Simulation summary

DFT (PBEsol) run on MoRuNi (space group P21/m) finished: wavenumber of the lowest-lying optical phonon at the Brillouin zone centre (negative if imaginary) = 152.2 cm⁻¹
SevenNet-0 (machine-learned potential) run on La₃RhNi₂Sn₃ (space group P-62m, #189) finished: wavenumber of the lowest-lying optical phonon at the Brillouin zone centre (negative if imaginary) = 58.85 cm⁻¹
PET-MAD-S 1.6 (machine-learned potential) run on Ti6CuGa2 (space group P-62m) finished: wavenumber of the lowest-lying optical phonon at the Brillouin zone centre (negative if imaginary) = 114.5 cm⁻¹
MACE-MPA-0 (machine-learned potential) run on Pt₃Pd₂Cu (space group P-3m1, #164) finished: wavenumber of the lowest-lying optical phonon at the Brillouin zone centre (negative if imaginary) = 38.30 cm⁻¹
DFT (PBEsol) run on MoCoNi₂Si₅ (space group Imm2, #44) finished: wavenumber of the lowest-lying optical phonon at the Brillouin zone centre (negative if imaginary) = 117.5 cm⁻¹
DFT (PBEsol) run on Cs₃F₂Cl (space group P-3m1, #164) finished: wavenumber of the lowest-lying optical phonon at the Brillouin zone centre (negative if imaginary) = 38.95 cm⁻¹
DFT (PBEsol) run on Ca3Mg2Ga (space group Cmmm) finished: wavenumber of the lowest-lying optical phonon at the Brillouin zone centre (negative if imaginary) = 58.48 cm⁻¹
PET-OMat-S (machine-learned potential) run on Ti2NbCN2 (space group I4mm) finished: wavenumber of the lowest-lying optical phonon at the Brillouin zone centre (negative if imaginary) = 172.4 cm⁻¹
DFT (PBEsol) run on PdAgF₄ (space group P2₁/c, #14) finished: wavenumber of the lowest-lying optical phonon at the Brillouin zone centre (negative if imaginary) = 49.33 cm⁻¹
MACE-MPA-0+D3(BJ) (machine-learned potential) run on indium arsenate (space group I4₁/amd, #141) finished: wavenumber of the lowest-lying optical phonon at the Brillouin zone centre (negative if imaginary) = 68.64 cm⁻¹
DFT (PBEsol) run on MgPdGa (space group Pnma, #62) finished: wavenumber of the lowest-lying optical phonon at the Brillouin zone centre (negative if imaginary) = 67.05 cm⁻¹
MACE-MPA-0 (machine-learned potential) run on Sc₄AsSe₄ (space group I4/m, #87) finished: wavenumber of the lowest-lying optical phonon at the Brillouin zone centre (negative if imaginary) = 74.54 cm⁻¹
EAM (force field) run on Ta3Mo2Fe (space group P4/mmm) finished: wavenumber of the lowest-lying optical phonon at the Brillouin zone centre (negative if imaginary) = 77.05 cm⁻¹
DFT (PBEsol) run on Pt3Sn4 (space group C2/m) finished: wavenumber of the lowest-lying optical phonon at the Brillouin zone centre (negative if imaginary) = 52.99 cm⁻¹
DFT (PBEsol) run on PtNiZn₃ (space group C2/c, #15) finished: wavenumber of the lowest-lying optical phonon at the Brillouin zone centre (negative if imaginary) = 60.03 cm⁻¹
DFT (PBEsol) run on Rh₈In (space group I4/mmm, #139) finished: wavenumber of the lowest-lying optical phonon at the Brillouin zone centre (negative if imaginary) = 124.6 cm⁻¹